At the MS2 level, hafnium zirconium titanium oxide (HfZrTi2O8) in Cmm2, No. 35 (+0.5% uniaxial strain along [100]) shows a calculated band gap of 2.7 eV.
At the LDA level, zirconium tetrachloride in P2/c, No. 13 (+1.2% shear strain between [001] and [010]) (remark: doubtful) shows a hole mass (harmonic mean over directions) of 1.415 m_e.
At the SevenNet-l3i5 (machine-learned potential) level, magnesium zinc tin oxide (MgZn3SnO6) in R3m, No. 160 shows an elastic constant C44 of 48.25 GPa.
According to r²SCAN, magnesium titanate in P4mm, No. 99 has a lowest optical phonon at the zone centre (negative if imaginary) of 102.2 cm⁻¹, a mean electronic relative permittivity of 3.817 and a long-wavelength refractive index (mean over directions) of 1.954. In the lab, MgTiO3 (geikielite (hexagonal), R-3) shows a refractive index of 2.19 (mean index).
At the vdW-DF2 level, AlB3N4 in Pmm2, No. 25 (at 1.5 GPa) (remark: doubtful) shows a hole mass (harmonic mean over directions) of 1.199 m_e.
According to r²SCAN, HfSiC2 in R3m (+1.12% shear strain between [11-20] and [1-100]) has an energy relative to the unstrained cell of 0.544 meV/atom and a shear stress of 1.173 GPa.
According to PET-OMat-S (machine-learned potential), cesium zirconium phosphide (CsZr2P2) in I4/mmm, No. 139 has a volume of 31 Å³/atom.
According to PBE+D3(BJ), ordered TiS1.5Te0.5 in P3m1, No. 156 (+2% biaxial strain in the (0001) plane, other dimensions held) has a density of states within about 0.2 eV of the Fermi level of 0.621 states/eV per atom, an energy relative to the unstrained cell of 6.697 meV/atom and a mean in-plane stress, positive in tension of 2.806 GPa.
At the PBE level, BiInO2Te in I4mm, No. 107 shows a volume of 20 Å³/atom.
According to PBE, chromium germanide (Cr3Ge) in Pm-3m, No. 221 (-1.5% biaxial strain in the (111) plane) has a mean Fermi velocity of 2.344 10⁵ m/s, an energy relative to the unstrained cell of 5.107 meV/atom and a mean in-plane stress, positive in tension of -4.615 GPa.
At the LDA+U level, calcium nickel tungsten oxide (Ca2NiWO6) in Fm-3m, No. 225 shows a calculated band gap of 2.1 eV.
According to PBEsol, indium manganese oxide (InMnO3) in P63/mmc, No. 194 (-1.6% biaxial strain in the (0001) plane) (remark: not the ground state) has a magnetic moment of 0.7 μB/atom.